Q: What does r²SCAN give for Zn diffusion along the Σ11 symmetric tilt grain boundary of fcc Rh with boundary plane (113) and tilt axis [11̄0] (remark: this method missed its lab check)?
A: The sum of migration energy along [11̄0] and any defect formation energy is 2.33 eV, the sum of migration energy along [332̄] and any defect formation energy is 3.12 eV, the activation energy difference relative to bulk diffusion, along the easiest direction is -1.15 eV and the Qgb − Qv + E_seg (minimum over directions, E_seg < 0 for segregation) is -1.28 eV.

Q: What does LAK on r²SCAN geometries give for an In atom (bonded to 6 O; 3.48 Å from the defect) at interstitial H (charge +1; as a hydroxyl; nearest metals In at 2.6 Å, In at 2.6 Å, In at 2.9 Å, In at 3.4 Å and In at 3.5 Å) in amorphous InZnO_x (In/Zn = 2/1) (remark: such values missed their lab check, which had only other elements; a learned potential made the glass)?
A: The indium-115 quadrupolar coupling C_Q is 149 MHz.

Task: estimate the r²SCAN+rVV10 result for SiHCl₃ on the clean bixbyite In₂O₃(111) surface (adsorbed as the whole molecule, 0.56 per square nanometre) (remark: not checked against measurements; at best metastable, as a reacted form is lower in r2SCAN+rVV10).
Answer: E_slab+ads − E_slab − E_ads,free -1.39 eV

Q: What does r²SCAN-D4/SMD//B3LYP-D4 give for the Si-H bond of Si(SiH₃)₂F-H, a model cluster for silicon, oxidized by aqueous H₂O₂ in the presence of F⁻ (extra explicit H2O: 3, etchant: 1 M and preassociated, oxidation: multistep) (remark: this method missed its lab check; the change with temperature is unreliable)?
A: The log10 of the Eyring rate constant per bond (s⁻¹) at 80 °C and 1 M preassociated etchant is 7.0.

Q: What does r²SCAN+rVV10 give for the reaction Zn(C2H5)2(g) → ZnC2H5* + C2H5* (dissociative adsorption; ZnC2H5 goes to the As atom and C2H5 to the In atom) at two bonded surface atoms (bare In and bare As) on clean InAs(110) surface (surface cell area 1.57 nm²) (remark: not checked against measurements)?
A: The ΔE_ads before reaction (negative if bound) is -1.01 eV and the reaction energy relative to the separated reactants is -1.22 eV.

Q: What does r²SCAN give for a vanadium atom occupying a Si lattice site in NiSi (Pnma, no. 62)?
A: The V Bader charge is 1.12 e, the local magnetic moment on V is 1.81 μ_B, the defect relaxation volume is 2.4 Å^3, the closest V-Ni contact is 2.35 Å and the closest V-Si contact is 2.65 Å.

Task: estimate the transition-state theory with Eckart tunneling on r²SCAN-D4//ωB97X-D3(BJ) result for the gas-phase silylation Ti(N(CH3)2)2Cl2 + Si2H6 → Ti(N(CH3)2)2(SiH3)Cl + SiH3Cl (remark: not checked against measurements).
Answer: decadic logarithm of the reaction rate constant in cm³ per molecule per second at 100 °C in the high-pressure limit -40.0, decadic logarithm of the reaction rate constant in cm³ per molecule per second at 200 °C in the high-pressure limit -34.9, decadic logarithm of the reaction rate constant in cm³ per molecule per second at 300 °C in the high-pressure limit -31.6 and decadic logarithm of the reaction rate constant in cm³ per molecule per second at 400 °C in the high-pressure limit -29.2

Q: What does RPBE//rev-vdW-DF2 give for the reaction SiF* + H* → HF* + Si* on Ir(100)?
A: The activation barrier from reactants adsorbed at infinite separation is 2.27 eV.